Computed values

Q: What does r2SCAN on HSE06 geometries give for Ge on Si's site next to interstitial Si in diamond cubic Si in Fd-3m (charge -1, spin 1/2, about Cs symmetry, nucleus: Si with 4 Si at 2.35 to 2.36 Å, 4.33 Å from the atom with the most spin, mean of 2 alike) (remark: probably depends on the cell's size; sensitive to the k-mesh; the isotropic part lacks core polarization)?
A: The isotropic ²⁹Si hyperfine coupling a is -86.7 MHz and the axial ²⁹Si hyperfine coupling b (A∥ = a + 2b) is -1.92 MHz.

Task: estimate the r2SCAN-D4//ωB97X-D3(BJ) result for the gas-phase dissociative ionization e⁻ + Ru(CO)3(NCMe) → Ru(CO)2(NCMe) + CO⁺ + 2 e⁻ (NCMe: acetonitrile) (remark: not checked against measurements).
Answer: thermochemical threshold energy at 0 K 15.75 eV

Task: estimate the r2SCAN+rVV10 result for Y-doped polar orthorhombic Hf₀.₅Zr₀.₅O₂ (Pca2₁) with Y on 6.25% of cation sites and charge-compensating vacancies on 1.56% of O sites (-1% biaxially strained (111) film, disorder represented by a single Hf₁₅Zr₁₅Y₂O₆₃ SQS, concerted polarization flip along the tetragonal pathway).
Answer: volume per cation site (at the transition state) 33.65 Å³ and calculated band gap (at the transition state) 4.22 eV

Q: What does r²SCAN give for Cl substituting for Al at the coincidence interface of NiAl(110) with bcc Ta(110) (one solute atom per 0.70 nm², matched at 2:3 surface cells, rotated by 0°, Ta strained by 0.1% and 0.1%) (remark: not checked against measurements; an idealized interface, with no sites tried inside the Ta; the conductor would break within itself first)?
A: The free-surface segregation energy from a substitutional site in bulk NiAl (negative if bound) (solute on the Ta fracture surface) is -5.14 eV.

Task: estimate the r2SCAN+rVV10//rev-vdW-DF2 result for CH₂NC(ads) → CHNC(ads) + H(ads) on the Rh(111) surface (remark: not checked against measurements; the slab's lower magnetic state isn't used).
Answer: reaction energy (each species adsorbed separately) -0.05 eV

Task: estimate the rev-vdW-DF2 result for Al(CH3)2Cl adsorbed on W(110) (remark: some starts fell apart, so it may be short-lived).
Answer: zero-point energy change on adsorption 0 eV, net Bader charge on the adsorbate -0.08 e, work function change on adsorption (one adsorbate per 1.14 nm²) -0.28 eV and highest harmonic wavenumber of the adsorbate 3023 cm-1

Q: What does B2GP-PLYP-D3(BJ)//ωB97X-D3(BJ) give for gaseous Mo(C2H4)(CO)2 (name: dicarbonyl(ethylene)molybdenum) (remark: not checked against measurements)?
A: The vertical ionization energy is 7.61 eV, the vertical electron affinity is 0.98 eV, the adiabatic electron affinity is 1.08 eV and the anion vertical detachment energy is 1.76 eV.

Task: estimate the rev-vdW-DF2 result for an ordered monolayer of the aminosilane C10H17NSi (O-H* + R-SiMe2(NMe2) → O-SiMe2R* + HNMe2, R = phenyl) on hydroxylated α-Al₂O₃(0001) (15.3 bridging OH/nm²) (coverage 2.56 molecules nm⁻², 2 per surface cell) (remark: not checked against measurements).
Answer: reaction energy per molecule (from the uncoated surface and the gas, negative if favourable) -0.36 eV and reaction energy per area (from the uncoated surface and the gas, negative if favourable) -0.9 eV/nm²

Task: estimate the transition-state theory on ωB97M(2)//PBE0-D3(BJ) result for the gas-phase reaction AlH2(NEtMe) → AlH + HNEtMe (remark: not checked against measurements; the program warned about an electronic state).
Answer: log10 of the high-pressure rate constant in s⁻¹ (200 °C) -18.7, log10 of the high-pressure rate constant in s⁻¹ (300 °C) -13.2 and log10 of the high-pressure rate constant in s⁻¹ (400 °C) -9.3

Task: estimate the DD-r2SCAN result for Mo on Hf's site in monoclinic HfO2 in P21/c (in its lowest form at each charge) (remark: the supercell may bias an open shell's anisotropy; not checked against measurements).
Answer: slope of the formation energy with tensile biaxial strain in the (001) plane (charge 0) 42 meV/% and slope of the formation energy with tensile strain under uniaxial stress along [100] (charge 0) 7 meV/%

Q: What does r2SCAN+rVV10//rev-vdW-DF2 give for Ru(C2H5)(CO)2 adsorbed on Ru(0001) (remark: the same calculation in rev-vdW-DF2 missed its lab check)?
A: The formation energy (against Ru(s), CH4(g), H2O(g) and H2(g)) is 3.87 eV.

Task: estimate the r2SCAN+rVV10//rev-vdW-DF2 result for the dissociation of adsorbed CH₂NH₂ into adsorbed CH₂ and NH₂ on Si-terminated hexagonal MoSi₂(101̄1) (remark: the same calculation in rev-vdW-DF2 missed its lab check; the surface itself rearranges).
Answer: activation barrier from the adsorbed reactant 1.30 eV

Q: What does B2GP-PLYP-D3(BJ)//ωB97X-D3(BJ) give for the gas-phase dissociative electron attachment e⁻ + SiH3(iPr-amd) → SiH3 + iPr-amd⁻ (iPr-amd: N,N'-diisopropylacetamidinato) (remark: not checked against measurements)?
A: The thermochemical threshold energy at 0 K is 1.98 eV.

Q: What does rev-vdW-DF2 give for the reaction Al(CH3)3* → Al(CH3)2* + CH3* on Al/Ni-terminated NiAl(110) precovered with 7.5 Cl per nm² (surface cell area 0.94 nm²)?
A: The Al-C distance in the transition state (breaking bond) is 2.60 Å, the magnitude of the transition state's imaginary frequency (rigid slab) is 63 cm-1, the net Bader charge on the adsorbate in the transition state is 0.44 e and the zero-point correction to the forward barrier is 0.04 eV.

Q: What does ωB97M-V//ωB97X-D3(BJ) give for the gas-phase oxidative addition MoCp2 + CH3OH → MoH(CH3O)Cp2?
A: The Eckart tunneling factor at the highest transition state (100 °C, singlet path) is 3.8, the Eckart tunneling factor at the highest transition state (200 °C, singlet path) is 2.2, the Eckart tunneling factor at the highest transition state (300 °C, singlet path) is 1.7 and the Eckart tunneling factor at the highest transition state (400 °C, singlet path) is 1.4.

Q: What does PBEsol ΔSCF on r2SCAN+rVV10 geometries give for a surface Ti atom (bonded to 8 Si, and to Co of the adsorbate; level with the adsorbate-free surface's top heavy atom) beside reacted CoCp(CO)2 (split into C5H5Co (on Si and Ti), CO (on Ti) and CO (on Si and Ti)) on bare (001) surface of C54-TiSi₂ (surface concentration Γ = 0.64 nm⁻²) (remark: its lab check passed, but had no case like this; the thin slab distorts; the surface is metastable, as it has a lower form; its calibration, in a metal, may not carry over; other products may be lower)?
A: The core-level Ti 2p3/2 binding energy (from the Fermi level, calibrated to one measured line) is 453.96 eV.

Q: What does rev-vdW-DF2//r2SCAN+rVV10 give for AlMe3 adsorbed on GaN(10-10), with one F on each top Ga and one H on each top N (coverage 1.01 per nm², reacted: split into AlC2H6F (with F from the surface, on F) and CH3 (on Ga), 1 Al-C bond opened) (remark: not checked against measurements; counts from the monomer, though the vapour can be largely dimers; other products may be lower)?
A: The reactive adsorption energy from the gas (negative if exothermic) is -2.49 eV.

Task: estimate the r²SCAN result for a Ga atom (bonded to 4 O; 2.43 Å from the defect) at an O vacancy holding one H (charge -1; as H on metal; the missing O was bonded to 3 Ga; nearest metals Ga at 1.9 Å, Ga at 2.4 Å, Ga at 2.5 Å, Ga at 2.7 Å and Zn at 3.4 Å) in melt-quenched amorphous InGaZnO₄ (quench rate 3 K/ps) (remark: such values missed their lab check; a learned potential made the glass; it may ionize in a larger cell; metals trap two of the electrons, and in HSE06 such forms are almost never as stable as charge +1).
Answer: quadrupole coupling C_Q of ⁷¹Ga 17.9 MHz and field-gradient asymmetry η 0.84

Task: estimate the r2SCAN + Landauer transport result for the P impurity in a Σ3(110) twist boundary of BCC Mo (sitting substitutionally on Mo positions, solute excess counted as 4.75 solute atoms per nm²) (remark: this method missed its lab check on pure metals' clean boundaries; the solute changed the boundary's structure; may not be converged).
Answer: specific resistance added to the clean boundary's 0.191 fΩ m², specific resistance 0.951 fΩ m², mean electron reflection probability 52.4 % and Landauer conductance per area 0.5508 ×10¹⁵ S/m²

Q: What does HSE06 + transition-state theory with r2SCAN prefactors give for interstitial H in amorphous In-Ga oxide (In:Ga = 1:1) (180-atom sample no. 4) (remark: a learned potential made the glass; the activation energy is too high, to judge by measurements)?
A: The log10 of the defect's diffusivity in cm²/s (charge +1, at 100 °C) is -18.6, the log10 of the defect's diffusivity in cm²/s (charge +1, at 200 °C) is -14.9, the log10 of the defect's diffusivity in cm²/s (charge +1, at 300 °C) is -12.5 and the log10 of the defect's diffusivity in cm²/s (charge +1, at 400 °C) is -10.8.

Task: estimate the HSE06 result for interstitial H near the interface of SiO2 on Si(001) (model 2) (5.3 Å into the amorphous SiO2 from interface 1, bonded to 1 O at charge +1, bonded to 1 Si at charge -1) (remark: one site in one model; its depth differs with its charge).
Answer: net spin moment (charge state -1) 0.00 μB, length of the H atom's shortest bond, to Si (charge state -1) 1.482 Å and intrinsic atomic orbital (IAO) charge of the H atom (charge state -1) -0.20 e

Task: estimate the r²SCAN result for lutetium-doped wurtzite GaN (16.7% of cation sites) ((0001) film, +1% biaxial strain, one Ga₄₀Lu₈N₄₈ SQS, single-domain) (remark: not checked against measurements).
Answer: piezoelectric constant e33 1.41 C/m², piezoelectric constant e31 -0.43 C/m², piezoelectric constant e15 -0.22 C/m² and piezoelectric constant e31,f of a clamped film -0.98 C/m²

Q: What does rev-vdW-DF2 give for the reaction Al(MeCp)* → Al* + (MeCp)* on Al/Sc-terminated Al3Sc(111) (remark: DFT didn't follow the whole path)?
A: The Al-C distance in the transition state (breaking bond) is 2.29 Å, the magnitude of the transition state's imaginary frequency (rigid slab) is 69 cm-1 and the zero-point correction to the forward barrier is -0.04 eV.

Q: What does transition-state theory on ωB97M-V//r2SCAN+rVV10 give for the reaction [C5H7O2]* + Mo(NtBu)2(NMe2)2 → NMe2* + [C5H7O2]Mo(NtBu)2(NMe2) (Mo(NtBu)2(NMe2)2 = bis(tert-butylimido)bis(dimethylamido)molybdenum) at a full inhibitor layer of acetylacetone (enol) (bound by Hacac + NH2* → C5H7O2* + NH3; 3.4 per nm²) on a-Si₃N₄ slab terminated by NH₂ (4.3 nm⁻²) and NH (4.3 nm⁻²) (in-plane cell area 1.16 nm², pressure of the gas 10 Pa) (remark: not checked against measurements; crowded by its periodic images; from a constrained structure, not a true saddle; its edge-sharing tetrahedra may be unusually reactive; one patch of a glass that a learned potential made; the final products' energy is unknown; the slab has a lower form; with estimated vibrations)?
A: The log10 of the net rate per site in s⁻¹, ignoring competing reactions (150 °C) is -59.6, the log10 of the net rate per site in s⁻¹, ignoring competing reactions (250 °C) is -49.2 and the log10 of the net rate per site in s⁻¹, ignoring competing reactions (350 °C) is -42.1.